DFT results

According to GGA-PBEsol, ZnMg3SeS3 [Pmm2] has a static dielectric constant of 7.

At the r²SCAN level, InGaAs2 [Cm] shows a lattice constant a of 15.42 Å, a lattice constant b of 4.147 Å, a lattice constant c of 7.207 Å, a density of 5.435 g/cm³, a mean distance to the nearest neighbour of 2.506 Å and a β of the conventional cell of 117.5 °.